First-principles data

Within DD-r2SCAN, Nb on Hf's site next to a vacancy of O in monoclinic HfO2 (P21/c) (on the O site with 4 Hf neighbours at a mean 2.20 Å, net spin 0 μB at charge +1 and 1 μB at charge 0) (remark: the host also self-traps holes; such values missed their lab check) is found to have an emission linewidth at 0 K for hole capture by the 0 charge state of 0.50 eV. Within HISS, interstitial Zn (Znᵢ) in Ge (M_tot = 1 μ_B at q = +1, M_tot = 0 μ_B at q = 0) (remark: such values missed their lab check) is found to have a full width at half maximum of the emission band at 0 K for electron capture at charge +1 of 0.04 eV and an emission linewidth at 0 K for hole capture by the 0 charge state of 0.04 eV. Substitutional C adjacent to interstitial H (C_Si–Hᵢ) in Si (M_tot = 0 μ_B at q = +1, M_tot = 1 μ_B at q = 0) was studied in HISS (remark: such values missed their lab check), where its full width at half maximum of the emission band at 0 K for electron capture at charge +1 equals 0.11 eV and its emission linewidth at 0 K for hole capture by the 0 charge state equals 0.16 eV. Interstitial C in beta-Ga2O3 (C2/m) (net spin 0 μB at charge +2 and 1 μB at charge +1) was studied in DD-r2SCAN (remark: one charge is never the lowest (negative U); the host also self-traps holes; such values missed their lab check), where its emission linewidth at 0 K for hole capture by the +1 charge state equals 0.65 eV. A Ti dopant on a Ga site (Ti_Ga) in GaAs (M_tot = 1 μ_B at q = 0, M_tot = 2 μ_B at q = -1) was studied in HSE06 (remark: such values missed their lab check), where its emission linewidth at 0 K for hole capture by the -1 charge state equals 0.10 eV. Sc on Ga's site next to a vacancy of Ga in wurtzite GaN (P63mc) (net spin 3 μB at charge 0 and 2 μB at charge -1) was studied in r2SCAN (remark: the spin is unsure; such values missed their lab check), where its full width at half maximum of the emission band at 0 K for electron capture at charge 0 equals 0.32 eV and its emission linewidth at 0 K for hole capture by the -1 charge state equals 0.33 eV. Within r2SCAN, an Os dopant on a Si site (Os_Si) in β-Si₃N₄ (total magnetization (μB): 2 for q = -4, 1 for q = -5, metastable minimum for q = -4) (remark: one charge is never the lowest (negative U); an unsure charge correction; such values missed their lab check) is found to have a full width at half maximum of the emission band at 0 K for electron capture at charge -4 of 0.52 eV and an emission linewidth at 0 K for hole capture by the -5 charge state of 0.49 eV. Within DD-r2SCAN, a C-site vacancy (V_C) in 4H-SiC (P6₃mc, #186) (C(k) site, total magnetization 1 μ_B (q = -1) and 0 μ_B (q = -2)) (remark: one charge is never the lowest (negative U); this level is far from its measurements; such values missed their lab check) is found to have an emission linewidth at 0 K for hole capture by the -2 charge state of 0.36 eV. Interstitial H next to interstitial O in α-quartz SiO2 (P3221) (net spin 1 μB at charge 0 and 0 μB at charge -1, in a metastable form at charge -1) was studied in HISS (remark: such values missed their lab check), where its full width at half maximum of the emission band at 0 K for electron capture at charge 0 equals 0.71 eV and its emission linewidth at 0 K for hole capture by the -1 charge state equals 0.67 eV. Interstitial B (Bᵢ) in zinc-blende Si₀.₅Ge₀.₅ (F4̄3m, #216) (atomically ordered alloy, net magnetization 0 μB/cell (q = +1), 1 μB/cell (q = 0), metastable structure at q = 0) was studied in r2SCAN (remark: one charge is never the lowest (negative U); such values missed their lab check), where its emission linewidth at 0 K for hole capture by the 0 charge state equals 0.17 eV. Within HISS, a Cd dopant on an Al site (Cd_Al) in AlN (M_tot = 1 μ_B at q = 0, M_tot = 0 μ_B at q = -1) (remark: such values missed their lab check) is found to have a full width at half maximum of the emission band at 0 K for electron capture at charge 0 of 0.51 eV and an emission linewidth at 0 K for hole capture by the -1 charge state of 0.46 eV. Within HSE06, a Si dopant on a Zr site (Si_Zr) in monoclinic ZrO₂ (P2₁/c, #14) (total magnetization (μB): 0 for q = 0, 1 for q = -1, metastable minimum for q = -1) (remark: the host also self-traps holes; such values missed their lab check) is found to have an emission linewidth at 0 K for hole capture by the -1 charge state of 0.53 eV.